1. amorphous SiO2 surface with an OH density of 4.1 nm⁻², reaction O-H* + Ir(MeCp)(chd) → O-Ir(MeCp)(chd·H)* (Ir(MeCp)(chd) = (1,3-cyclohexadiene)(methylcyclopentadienyl)iridium) at a full inhibitor layer of (dimethylamino)trimethylsilane (bound by SiMe3(NMe2) + H* → SiC3H9* + C2H7N; 2.8 per nm²), 1.45 nm² cell, gas at 10 Pa: transition-state theory on r2SCAN+rVV10 (remark: not checked against measurements; from a constrained structure, not a true saddle; one patch of a glass that a learned potential made; the slab has a lower form; with estimated vibrations) log10 of the prefactor of the reaction from the adsorbed state in s⁻¹ at 250 °C 12.7, log k (base 10, k in s⁻¹) for the surface reaction from the adsorbed state at 250 °C -39.7
2. bare Ru(0001), bis(ethylcyclopentadienyl)ruthenium adsorbed on a full inhibitor layer of 1-hexene (bound by BuCHCH2 → C6H11* + ½ H2; 4.4 per nm²), 1.57 nm² cell: transition-state theory on rev-vdW-DF2//r2SCAN+rVV10 (remark: not checked against measurements; with estimated vibrations) log10(k_des/s⁻¹) for molecular desorption at 150 °C 12.6
3. aminated monoclinic HfO2(001) with 3.8 × 10¹⁴ cm⁻² bridging NH2 and 3.8 × 10¹⁴ cm⁻² bridging OH, reaction Ru(EtCp)2 → Ru(EtCp)* + EtCp* (Ru(EtCp)2 = bis(ethylcyclopentadienyl)ruthenium), 1.06 nm² cell: optB88-vdW//r2SCAN+rVV10 (remark: not checked against measurements; the slab has a lower form) annealed-surface reaction energy, separated reactants to adsorbed products 1.73 eV
4. bare W(110), reaction C8H20NSi* + H2O → SiMe2(nBu)(NMe2) + OH* at a full inhibitor layer of butyl(dimethylamino)dimethylsilane (bound by SiMe2(nBu)(NMe2) → SiC8H20N* + ½ H2; 2.0 per nm²), 1.48 nm² cell: optB88-vdW//r2SCAN+rVV10 (remark: r2SCAN+rVV10 missed its lab check on layers' densities and losses) ΔE_rxn (separated reactants → adsorbed products) -1.00 eV, reaction energy from the separated reactants to the separated products 0.27 eV, byproduct desorption energy, E_des 1.27 eV
5. pristine Mo(110), reaction InCp → C5H4In* + H* (by C-H scission; InCp = (cyclopentadienyl)indium) at a full inhibitor layer of butanethiol (bound by BuSH → C4H9S* + ½ H2; 5.9 per nm²), less one molecule per cell,, 1.54 nm² cell, gas at 10 Pa: transition-state theory on rev-vdW-DF2//r2SCAN+rVV10 (remark: not checked against measurements; assumes that the H is carried off; from a constrained structure, not a true saddle; the top may be a constrained point on the way into the layer; with estimated vibrations) base-10 logarithm of the per-site net rate in s⁻¹ at 150 °C, assuming no competing reactions -5.9, base-10 logarithm of the per-site net rate in s⁻¹ at 250 °C, assuming no competing reactions -4.8, base-10 logarithm of the per-site net rate in s⁻¹ at 350 °C, assuming no competing reactions -4.0
6. pristine TiN(100), reaction CCTBA → Co2(CO)5(C6H10)* + CO* (CCTBA = dicobalt hexacarbonyl tert-butylacetylene) at a full inhibitor layer of butanethiol (bound by BuSH → C4H9S* + ½ H2; 5.6 per nm²), 1.78 nm² cell, gas at 10 Pa: transition-state theory on rev-vdW-DF2//r2SCAN+rVV10 (remark: not checked against measurements; from a constrained structure, not a true saddle; its electronic state is in doubt; the final products' energy is unknown; the reference layer relaxed to a lower form; with estimated vibrations) base-10 logarithm of the per-site net rate in s⁻¹ at 150 °C, assuming no competing reactions -79.9, base-10 logarithm of the per-site net rate in s⁻¹ at 250 °C, assuming no competing reactions -65.1, base-10 logarithm of the per-site net rate in s⁻¹ at 350 °C, assuming no competing reactions -54.9
7. Pt(111) (clean) vs. a-SiO2 (4.1 OH nm⁻²), initial uptake of (cyclopentadienyl)tris(dimethylamido)hafnium with no inhibitor, precursor at 10 Pa: transition-state theory on r2SCAN+rVV10 (no better than guessing on published processes) (remark: this method missed its lab check on sticking probabilities; first steps on ideal surfaces, not a film's selectivity; one patch of a glass that a learned potential made; the slab has a lower form; this approach missed its lab check on selectivity; uptake on Pt(111) may be too high) log10 of the uptake rate ratio of Pt(111) to SiO2 at 150 °C 0.0, log10 of the uptake rate ratio of Pt(111) to SiO2 at 250 °C 0.0, log10 of the uptake rate ratio of Pt(111) to SiO2 at 350 °C 0.0
8. amorphous MoO3 with 4.1 OH/nm² (model of the native oxide on Mo), reaction [C2H3O2]* + Ru(EtCp)2 → EtCp* + [C2H3O2]Ru(EtCp)* (Ru(EtCp)2 = bis(ethylcyclopentadienyl)ruthenium) at a full inhibitor layer of acetic acid (bound by AcOH + OH* → C2H3O2* + H2O; 4.1 per nm²), less one molecule per cell,, 1.46 nm² cell: r2SCAN+rVV10 (remark: not checked against measurements; a structure isn't fully relaxed; one patch of a glass that a learned potential made; the reference layer relaxed to a lower form) ΔE_rxn (separated reactants → adsorbed products) 1.28 eV
9. model of the native oxide film on cobalt, wurtzite CoO(0001) with bridging OH at a surface density of 5.7 nm⁻², reaction HfCl4 → HfCl3* + Cl* at a full inhibitor layer of (dimethylamino)trimethylsilane (bound by SiMe3(NMe2) + H* → SiC3H9* + C2H7N; 2.8 per nm²), less one molecule per cell,, 1.40 nm² cell: HSE06-D3(BJ)//r2SCAN+rVV10 (remark: not checked against measurements) ETS relative to the separated reactants -3.40 eV, barrier height measured from the adsorbed state 0.19 eV, change in transition-state energy on inhibition, inhibited minus uninhibited, most favourable site on each surface -0.43 eV, ΔE_rxn (separated reactants → adsorbed products) -3.74 eV
10. Si(100)-(2×1), with one H on each dimer atom, carrying the product of Si-H* + Ru(C6H6)(chd) → Si-Ru(C6H6)(chd·H)*, H2 adsorbed, 1.18 nm² cell: ωB97M-V//r2SCAN+rVV10 (remark: not checked against measurements) adsorption energy for molecular (undissociated) adsorption, negative if favorable -0.11 eV
11. (0001)-oriented β-Si3N4 surface functionalized with chlorine at 6.0 atoms/nm² and NH at 6.0 groups/nm², reaction Cl* + RuO4 → RuO4Cl* (bound by one of its O in the place of that Cl), 1.50 nm² cell, gas at 10 Pa: transition-state theory on optB88-vdW//r2SCAN+rVV10 (remark: r2SCAN+rVV10 missed its lab check on sticking probabilities; a lower path may exist; the product can fall back, so it assumes a further step that takes 1 s) base-10 logarithm of the per-site net rate in s⁻¹ at 150 °C, assuming no competing reactions -16.9, base-10 logarithm of the per-site net rate in s⁻¹ at 250 °C, assuming no competing reactions -13.8, base-10 logarithm of the per-site net rate in s⁻¹ at 350 °C, assuming no competing reactions -13.0, base-10 logarithm of the per-site net rate in s⁻¹ at 450 °C, assuming no competing reactions -12.8
12. pristine Cu(100), reaction Hf(NMe2)4 → C8H23HfN4* + H* (by C-H scission; Hf(NMe2)4 = tetrakis(dimethylamido)hafnium) at a full inhibitor layer of aniline (bound by aniline → C6H6N* + ½ H2; 3.9 per nm²), 1.01 nm² cell: r2SCAN+rVV10 Bader atomic charge of the Cu atom taking part in the reaction, at the transition state 0.08 e, Bader atomic charge of the C atom taking part in the reaction, at the transition state 0.59 e, Bader atomic charge of the H atom taking part in the reaction, at the transition state -0.20 e
13. θ-TaN(0001), with a full layer of NH in the places of the next N, reaction Mo(CO)6 → Mo(CO)5* + CO, 0.89 nm² cell: RPBE//r2SCAN+rVV10 (remark: not checked against measurements; a product has no bond to the surface, and might desorb; a structure isn't fully relaxed; its electronic state is in doubt) ΔE_rxn (separated reactants → adsorbed products) 1.81 eV, reaction energy from the separated reactants to the separated products 1.67 eV, byproduct desorption energy, E_des -0.14 eV
14. bare a-Al2O3, reaction Ru(tmm)(CO)3 → Ru(tmm)(CO)2* + CO (Ru(tmm)(CO)3 = tricarbonyl(trimethylenemethane)ruthenium), 1.11 nm² cell, gas at 10 Pa: transition-state theory on rev-vdW-DF2//r2SCAN+rVV10 (remark: this method missed its lab check on sticking probabilities; one patch of a glass that a learned potential made; the adsorbed molecule has a nearly broken bond) base-10 logarithm of the per-site net rate in s⁻¹ at 150 °C, assuming no competing reactions -2.5, base-10 logarithm of the per-site net rate in s⁻¹ at 250 °C, assuming no competing reactions -1.9, base-10 logarithm of the per-site net rate in s⁻¹ at 350 °C, assuming no competing reactions -1.5, base-10 logarithm of the per-site net rate in s⁻¹ at 450 °C, assuming no competing reactions -1.2
15. pristine TiC(100), tetrakis(ethylmethylamido)hafnium adsorbed, 1.21 nm² cell: r2SCAN+rVV10 (remark: crowded by its periodic images) nearest-neighbor distance from the molecule's Hf to surface C 2.44 Å, nearest-neighbor distance from the molecule's N to surface Ti 2.37 Å, maximum fractional increase in the molecule's Hf-N bond length upon adsorption 8 %, adsorbate net charge from Bader analysis -0.14 e